With r2SCAN+D3(BJ), we obtain for HgSbO2I (P21/m) a mean atomic volume of 23.2 Å3/atom.